At the SCAN level, RbBrF2 [R-3m] shows an average electron effective mass of 1.15 mₑ.

At the r²SCAN+D3(BJ) level, C4H6Se2 [Fdd2] shows an average electron effective mass of 1.11 mₑ.

According to vdW-DF2, NaPb4Ta3O12 (sodium lead tantalum oxide) [Im-3m] has an average electron effective mass of 0.28 mₑ.

According to OFR2, MgYNO [Pca21] (on the lattice of MgLaNO) has an average electron effective mass of 0.38 mₑ.

At the r²SCAN level, AlB4N5 [I-4] (-3% strain applied along the [001] axis) shows an average electron effective mass of 0.45 mₑ.

According to r²SCAN+D3(BJ), SnTeS4 [P-1] (ε_biax = +1% in the (100) plane, all other strains zero) has an average electron effective mass of 0.56 mₑ.

According to LDA, CS2 [Pa-3] has an average electron effective mass of 1.60 mₑ.

According to rev-vdW-DF2, trigonal Se [P3121] (+4.5% shear strain between [11-20] and [0001]) (remark: doubtful: it relaxed to a cell whose proportions differ from the given one's by over 8%) has an average electron effective mass of 0.10 mₑ.

At the HSE06 level, Li5HF4 [R-3m] ((0001) biaxial strain, ε = +1.5%) shows an average electron effective mass of 0.71 mₑ.

At the LDA level, C6H4F4Br2N2 [P-1] (remark: doubtful) shows an average electron effective mass of 4.53 mₑ.

According to GGA-PBEsol, BaSr3O3 [Imm2] (+1% biaxial strain in the (001) plane) (remark: doubtful: the gap is so narrow that the bands may be inverted) has an average electron effective mass of 0.24 mₑ.

According to PBEsol+D3(BJ), ZnSiN2 [R3m] has an average electron effective mass of 0.24 mₑ.

According to TASK, Bi2LaO4Cl [P4/mmm] has an average electron effective mass of 0.34 mₑ.

According to r²SCAN, CaMo2O4 (calcium molybdenum oxide) [I4_1/amd] has an average electron effective mass of 0.68 mₑ.

At the TM level, cubic ZrBaO3 (ε_biax = -3% in the (110) plane, all other strains zero) shows an average electron effective mass of 0.48 mₑ.

At the r²SCAN level, PbInAlF6 (lead indium aluminum fluoride) [P312] (remark: doubtful) shows an average electron effective mass of 1.71 mₑ.

At the TASK level, Sb4SSe3Te2 [R3m] (ε_biax = -3% in the (0001) plane, all other strains zero) (remark: doubtful) shows an average electron effective mass of 0.26 mₑ.

At the TASK level, ZnSnSSe [P3m1] (ε_biax = +3% in the (0001) plane, all other strains zero) (remark: doubtful) shows an average electron effective mass of 0.22 mₑ.

At the GGA-PBEsol level, β-WO3 [Pbcn] (remark: doubtful: the result may have an error that comes from the set-up or the analysis) shows an average electron effective mass of 0.36 mₑ. Experimentally, WO3 (P21/c) has an electron mass of 0.9 m_e (298 K, approximate value).

According to optB88-vdW, C5H4N2O2 [P2_1/m] (-2% strain applied along the [010] axis) (remark: doubtful: the result may have an error that comes from the set-up or the analysis) has an average electron effective mass of 3.31 mₑ.

According to GGA-PBEsol, Ga4AlP2As3 [Imm2] has an average electron effective mass of 0.08 mₑ.

At the GGA-PBEsol level, pseudobrookite-type TiAl2O5 shows an average electron effective mass of 2.44 mₑ.

According to r²SCAN, β-SnS [Cmcm] (-1% biaxial strain in the (010) plane) (remark: doubtful: the gap is so narrow that the bands may be inverted) has an average electron effective mass of 0.25 mₑ. When unstrained SnS (Pnma) is measured, the electron mass is 0.45 m_e (density-of-states, approximate).

At the HSE06+D3(BJ) level, C4H5NO4S [P-1] shows an average electron effective mass of 2.65 mₑ.

According to GGA-PBEsol, Ga2AlIn2P4As [Cm] (uniaxial [100] strain of +2.4%, laterally clamped) has an average electron effective mass of 0.08 mₑ.

At the r²SCAN level, Ge3AsO4F3 [R3] (at 4 GPa) shows an average electron effective mass of 0.87 mₑ.

At the r²SCAN level, Mg2Al2Se5 (magnesium aluminum selenide) [P-3m1] shows an average electron effective mass of 0.21 mₑ.

According to r²SCAN, AlIn4P4Sb [Imm2] (pressurized to 2 GPa) has an average electron effective mass of 0.10 mₑ.

According to AM05, HgCaPH [R-3m] has an average electron effective mass of 0.54 mₑ.

At the r²SCAN+rVV10 level, C18H4F4N4S4 [P-1] (remark: doubtful) shows an average electron effective mass of 2.06 mₑ.

According to HSE06+D3, cinnabar-type HgO ((10-10) biaxial strain, ε = -0.75%) has an average electron effective mass of 1.23 mₑ.

At the GGA-PBEsol level, SnGa4S7 (tin gallium sulfide) [Pc] ((001) biaxial strain, ε = -2%) (remark: doubtful) shows an average electron effective mass of 0.45 mₑ.